With r2SCAN meta-GGA, we obtain for HfZrMn3Ge4 [Fmm2] a magnetic moment of 0.64 μB per atom.
Calculations on FeCoPt2Ni4 [P-4m2] with GGA-PBEsol yield a magnetic moment of 0.98 μB per atom.
With r2SCAN meta-GGA, we obtain for PtNi [R-3m] a magnetic moment of 0.56 μB per atom. Experimentally, PtNi (disordered, Fm-3m) has a saturation moment per atom of 0.25 μB (disordered, vibrating sample magnetometer).
Calculations on Fe2PtNiN [P4/mmm] (5 GPa) with rVV10 yield a magnetic moment of 1.22 μB per atom.
With LDA (VWN), we obtain for NbMoPt6 [P4/mmm] (-1.5% biaxial strain in the (001) plane, other dimensions held) a magnetic moment of 0.00 μB per atom.
With DFT-LDA, we obtain for PuAsTe [P4/nmm] a magnetic moment of 1.58 μB per atom.
Calculations on NiTa2Cl12 [P-1] (-1.2% uniaxial strain along [100]) with rVV10 yield a magnetic moment of 0.13 μB per atom.
Calculations on Na4BiCo3O8 [R-3m] with r2SCAN meta-GGA yield a magnetic moment of 0.62 μB per atom.